Calculated properties

Rb2VAs2 (space group Ibam)
functional: PBEsol
remark: doubtful: it relaxed to a cell whose proportions differ from the given one's by over 8%
maximum spin magnetic moment on a single atom: 1.145 Bohr magnetons

Ba2MnB2O6 (space group C2/m)
functional: PBEsol
remark: not the ground state; doubtful: two programs disagree under PBEsol
conduction-band effective mass: 1.95 mₑ

IrAg2Zn8 (space group Immm)
functional: PBEsol
density of states N(E) averaged over approximately EF ± 0.4 eV: 0.256 states/eV per atom
isotropic shear modulus μ (Hill approximation): 33.14 GPa
VRH-averaged elastic modulus E: 90.86 GPa
Hill-averaged Poisson ratio: 0.371
longitudinal wave speed cL in a polycrystal: 4.098 km/s
transverse elastic wave velocity in the polycrystal: 1.856 km/s

P2WO8 (space group P-3m1), free-standing 2D crystal, 2-layer stack
functional: r2SCAN+rVV10
ionization potential (IP): 10.12 eV

FeCoGaSi (space group F-43m), (110)-oriented surface, 5.9 Å thick layer
functional: HSE06
calculated bandgap: 0.00 eV

V3Mo4 (space group R-3), hafnium atom occupying a molybdenum lattice site (next to 2 Mo and 6 V), 1 of 16 replaced
functional: PBEsol
density of states N(E) averaged over approximately EF ± 0.4 eV: 0.813 states/eV per atom

Ir2Pt (space group I4/mmm), (100)-oriented surface, 8.2 Å thick layer
functional: r2SCAN
vacuum work function: 5.13 eV

Ba3RuN3 (space group P63/m), neutral ruthenium monovacancy, 28-atom supercell, referenced to the pure elements
functional: r2SCAN
ΔEf: 3.14 eV

YSc2In2N5 (space group I4/mmm), (110)-oriented surface, 7.0 Å thick layer
functional: HSE06
electron affinity (EA): 3.08 eV

Y3RhIn2Al3 (space group P-62m), (10-10)-oriented surface, 12.3 Å thick layer
functional: LDA
remark: doubtful: it includes the strain energy of another functional's geometry
surface energy σ: 1.39 J/m^2

BaTiNiAs2, (100) film, about 12 Å thick, with Zr for the outermost Ti
functional: HSE06
magnetic moment per atom: 0.00 μB per atom

HfZrN2 (space group P-6m2), neutral Zr vacancy, 48-atom cell, from the pure elements
functional: PET-OMat-S (machine-learned potential)
ΔEf: 3.76 eV

aluminum phosphide (space group P42/mnm), (001)-oriented surface, 11.7 Å thick layer
functional: PBEsol+D3(BJ)
remark: doubtful: it includes the strain energy of another functional's geometry
surface energy σ: 1.18 J/m^2

Zr5Sn3Si (space group P63/mcm)
functional: r2SCAN
cell length a: 8.675 angstrom
lattice parameter c: 5.877 angstrom

Sc3In3Ga2N8 (space group Cm)
functional: DD-RSH-CAM
calculated maximum bandgap in the neighbourhood of the Fermi energy: 2.339 eV
calculated gap between the highest occupied and lowest unoccupied levels: 2.339 eV

Fe4Ni5 (space group I4/mmm)
functional: PBEsol
remark: without LO-TO splitting
ω_max(Γ): 284 cm⁻¹

Mg4YPt2 (space group P42/mnm)
functional: HSE06
calculated bandgap: 0.00 eV

Mg6In2Ga (space group Immm)
functional: LDA
density of states N(E) averaged over approximately EF ± 0.4 eV: 0.355 states/eV per atom

CaRh2Ge2 (space group I4/mmm), zirconium atom occupying a calcium lattice site, 1 of 5 replaced
functional: HSE06
density of states N(E) averaged over approximately EF ± 0.4 eV: 0.293 states/eV per atom

Pt5InGe (space group P4/mmm)
functional: PBEsol
density of states N(E) averaged over approximately EF ± 0.4 eV: 0.472 states/eV per atom

La2C2N4O (space group C2/c), calcium atom occupying a lanthanum lattice site, 1 of 8 replaced
functional: r2SCAN+SOC
energy of substitution: 3.44 eV

ZrTi2Sn2S10 (space group P3m1), phosphorus atom occupying a sulfur lattice site (site 6 of 10), 1 of 30 replaced
functional: rVV10
energy of substitution: 2.16 eV

Y2NiZnO6 (space group R-3)
functional: r2SCAN
calculated maximum bandgap in the neighbourhood of the Fermi energy: 1.619 eV
calculated gap between the highest occupied and lowest unoccupied levels: 1.619 eV

TaOsSb (space group F-43m)
functional: PET-MAD-S 1.6+D3(BJ) (machine-learned potential)
formation energy from the elements: -0.33 eV/atom